compound	space group	case	functional	remark	result
oxygen vacancy with 2 neighboring O replaced by 2 N near the interface between amorphous SiO2 and amorphous InGaZnO4 (model 2)	-	z = 1.2 Å into amorphous InGaZnO4, with z = 0 at interface 1	HSE06 hybrid DFT	one site in one model	integrated spin density in charge state 0 0.00 Bohr magnetons
the gas-phase protolysis RhCp(CO)2 + CH3OH → Rh(CH3O)(CO)2 + CpH	-	-	CCSD(T)//ωB97X-D3(BJ)	the same calculation in ωB97M-V missed its lab check on transition metals' reaction enthalpies	enthalpy change from reactants to products at 298 K 188.9 kJ/mol
polar orthorhombic ZrO2 containing Ce on 12.5% of the cation sites in a planar arrangement, adjacent cation planes normal to the b axis being filled in turn	-	unstrained Zr28Ce4O64 supercell	DFT-LDA	-	direction-averaged clamped-strain static permittivity 28.8; εaa(0) at fixed strain, a being the long axis 23.2; static relative permittivity εr along the b axis at constant strain 29.1; κ along the polar axis c (static, fixed strain) 34.1
reaction Al(N(CH3)2)2(Cp)* → Al(N(CH3)2)2* + (Cp)* on Al-terminated Al3Ti(110)	-	-	optB88-vdW//rev-vdW-DF2	this method puts whole depositions too far uphill	reaction energy with each species adsorbed separately -0.20 eV
elementary step MoOF* + * → MoF* + O* on Mo(321)	-	-	harmonic transition-state theory on RPBE//rev-vdW-DF2	-	log10 of the forward rate constant in s⁻¹ at 200 °C 9.8; log10 of the forward rate constant in s⁻¹ at 300 °C 10.5; log10 of the forward rate constant in s⁻¹ at 400 °C 11.0; base-10 logarithm of the per-site reverse rate constant in s⁻¹ at 300 °C and unit coverages 7.5
gas-phase reaction Mo(N(CH3)2)4 → Mo(N(CH3)2)3 + N(CH3)2	-	-	rev-vdW-DF2//PBE0-D3(BJ)	not checked against measurements	molar enthalpy of reaction at 298 K 312.4 kJ/mol
diamond cubic silicon	-	Mg_Si, spin magnetic moments of 1 and 0 μB in charge states -1 and -2, respectively	HISS + one-dimensional multiphonon theory with HSE06 coupling	such values missed their lab check badly, and real capture can be far faster	direct MPE electron capture cross section at room temperature (initial charge -1) 1.7e-17 cm²
amorphous In-Ga-Zn oxide (In:Ga:Zn = 1:3:6)	-	O atom (bonded to 2 Ga and 1 Zn at 1.82 to 2.04 Å) (the higher in coupling of 2 such), defect-free, quenched sample 1	r2SCAN meta-GGA	such values missed their lab check; a learned potential made the glass	¹⁷O quadrupole coupling C_Q (eQV_zz/h) 5.52 MHz; asymmetry ηQ of the quadrupole coupling tensor 0.33
bixbyite indium oxide	-	Mn_In, most stable configuration of each charge state	DD-r2SCAN	the supercell may bias an open shell's anisotropy; not checked against measurements	P_min (q = 0), lowest principal value of the elastic dipole tensor Pij (P > 0 for expansion) -10.4 eV; second-largest principal component of the elastic dipole tensor for charge state 0 (positive if the defect expands the lattice) -6.4 eV; P1 in the 0 charge state (elastic dipole principal values ordered P1 ≥ P2 ≥ P3, positive for dilatation of the crystal) -2.9 eV
amorphous ZrO2 film on amorphous Al2O3	-	O atom (bonded to 2 Zr at 1.97 to 2.00 Å with an angle of 144°; 6.2 Å from the defect's centre; 5.1 Å into the amorphous ZrO2 from the interface) at an O vacancy (charge 0; 1.7 Å into the amorphous ZrO2 from the interface) in a stack	PBEsol ΔSCF on HSE06 geometries	atoms' shifts narrowly missed their lab check; one small model of the interface	ΔBE (O 1s, same atom, with defect minus without) -0.01 eV; initial-state contribution to the O 1s core-level shift relative to the same atom without the defect 0.00 eV; final-state (screening) contribution to the O 1s binding energy shift relative to the same atom in the defect-free structure -0.01 eV
amorphous Ga2O3	-	Ga atom (neighbours O at 1.86, 1.87, 1.88 and 1.89 Å; nearest metal Ga at 3.12 Å; 2.38 Å from the defect) at interstitial H (charge 0; as unbonded H; nearest metals Ga at 2.4 Å, Ga at 2.7 Å, Ga at 2.8 Å, Ga at 2.9 Å and Ga at 3.0 Å)	LAK on r2SCAN geometries	a learned potential made the glass; this form is never the stable one in HSE06	l = 0 component of the spin population in the atom's PAW augmentation sphere -0.003 electrons; l = 1 projected spin population in the atom's PAW augmentation sphere -0.003 electrons; d-projected spin population within the atomic PAW sphere 0.003 electrons
amorphous SiO2 with 4.1 OH per nm²	-	N atom (in C2H7NSi; bonded to 2 C and Si) of the adsorbed product of the step O-H* + O-SiH(NMe2)2* → (O)2SiH(NMe2)* + HNMe2 (earlier: SiH(NMe2)3 binds at O-H and loses NMe2 as HNMe2), coverage 0.69 per nm²	HSE06 ΔSCF on r2SCAN+rVV10 geometries	not checked against measurements; one small patch, and a learned potential made the glass; the surface is metastable, as it has a lower form; the product may have lower forms	N 1s XPS chemical shift vs. gas-phase SiH[N(CH3)2]3 (N bonded to 2 C and Si) 0.61 eV
tetragonal polymorph of ZrO2 (P42/nmc) with 6.25% of its cation sites taken by Al and 3.12% by W	-	zero pressure, one Zr29Al2WO64 SQS	r2SCAN meta-GGA	the same calculation in r2SCAN+rVV10 missed its lab check; the tetragonal cell is distorted, and is tetragonal only on average	direction-averaged clamped-strain static permittivity 40.8; lowest principal static dielectric constant at constant strain 18.7; middle eigenvalue of the static dielectric tensor at fixed strain 43.2; maximum principal static dielectric constant, strain-clamped 60.4
the gas-phase dissociative ionization e⁻ + SiFI2 → SiFI⁺ + I + 2 e⁻	-	-	B2GP-PLYP-D3(BJ)//ωB97X-D3(BJ)	not checked against measurements	thermodynamic threshold (T = 0 K) 10.79 eV
gaseous HfF3(NMe2)⁻	-	doublet, anion of: (dimethylamido)trifluorohafnium	ωB97X-D3(BJ)	-	Hirshfeld charge on Hf 0.43 e; Hirshfeld charge per F atom -0.35 e; sum of Hirshfeld atomic charges in the dimethylamido ligand -0.38 e; Hirshfeld spin population ρ_spin(Hf) 0.91; Hirshfeld Nα − Nβ for each F atom 0.02; spin population (Hirshfeld) on N(CH3)2 0.04
single Rh adatom on bare wurtzite ZnO(10-10)	-	-	r2SCAN+rVV10	this method missed its lab check on metal adatoms	adatom adsorption energy, E_ads = E(slab+atom) − E(slab) − E(atom) -2.343 eV
Mo(CO)5⁻ formation through loss of neutral PF3 in DEA to gaseous Mo(CO)5(PF3)	-	-	r2SCAN-D4//ωB97X-D3(BJ)	not checked against measurements	thermodynamic threshold (T = 0 K) -0.55 eV
polar dissociation of an isolated WF2(OH) molecule to WF(OH)⁺ and F⁻ by electron impact	-	-	B2GP-PLYP-D3(BJ)//ωB97X-D3(BJ)	not checked against measurements; a ground state's spin is unsure	thermodynamic threshold (T = 0 K) 9.58 eV
gas-phase reaction Ni(CO)3(N2) → Ni(CO)2(N2) + CO	-	-	PBE0-D3(BJ)	-	interatomic distance from nickel to the carbon atom of the leaving ligand in the reactant 1.797 Å; total Wiberg-Mayer bond order to the leaving ligand 0.65; relaxed force constant of the breaking bond 226 N/m; QTAIM charge of the leaving ligand in the reactant -0.14 e; electronic dissociation energy to unrelaxed fragments 168 kJ/mol
C_i near the SiO2/4H-SiC(1-100) interface	-	0.2 Å into the 4H-SiC from interface 1, bonded to 1 C + 1 O at charge +2, bonded to 1 C + 1 O + 1 Si at charge -4, Fermi level at the VBM of 4H-SiC, against graphite	r2SCAN meta-GGA	one site in one model; includes a wider rearrangement of the stack; probably a metastable form; not checked against measurements	E_form(q = 0) 0.88 eV
β-silicon nitride	P6_3/m	V_N-Si_N pair, at N sites with 3 Si neighbors (average 1.73 Å) and 3 Si neighbors (average 1.74 Å), spin moment 0 μB in the 0 charge state and 1 μB in the -1 charge state, with the -1 charge state in a metastable structure	r2SCAN meta-GGA	one charge is never the lowest (negative U); this method missed its lab check	ε(0/−) − Ev 3.08 eV; Ec − ε(0/−) 1.91 eV
gas-phase conversion of SiH2Cl2 to SiHCl2OCHO via protonolysis by HCOOH with release of H2	-	-	PW6B95-D3(BJ)//ωB97X-D3(BJ)	-	enthalpy change from reactants to products at 298 K -77.9 kJ/mol
vacant O site near the interface of the HfO2/SiO2 stack on the (110) face of Si	-	in amorphous HfO2, 3.5 Å from the first SiO2/HfO2 interface (interface 2), site coordinated by 3 Hf	HSE06 hybrid DFT	one site in one model; one charge is only metastable; the glass itself may hold the carrier; the defect moves or rebonds away from this site; a nearby site is lower; a lower state of another sort isn't counted; this method missed its lab check	defect level (+1/0) above EV of silicon 1.99 eV; EC − Et (+1/0, Si) -0.87 eV; thermodynamic charge-state transition energy (+1/0) measured from the valence band top of amorphous SiO2 5.71 eV; separation between the amorphous SiO2 conduction-band edge and the +1/0 trap level, EC − Et 1.77 eV; thermodynamic charge-state transition energy (+1/0) measured from the valence band top of amorphous HfO2 4.74 eV; separation between the amorphous HfO2 conduction-band edge and the +1/0 trap level, EC − Et 0.81 eV
corundum (alumina)	-	Zr_Al, most stable configuration of each charge state	HSE06 hybrid DFT	not checked against measurements	charge-state +1 relaxation volume, Fermi level pinned to the valence band edge 10.4 Å^3; relaxation volume for q = +1, EF at the CBM 18.6 Å^3; rate of change of the formation energy with equibiaxial tensile strain in (001), charge +1, Fermi level at the top of the valence band -220 meV/%; formation energy change per unit tensile strain under [100] uniaxial stress, q = +1, EF at the valence band maximum -77 meV/%